DFT results

crystal & space group & functional & remark & E_form [eV atom⁻¹] \\
\hline
H4MnNBr3 & P6_3 & DFT-PBEsol & not the ground state & -0.73 \\
Ga4Al3InAs6Bi2 & Cm & DFT-PBEsol & - & -0.18 \\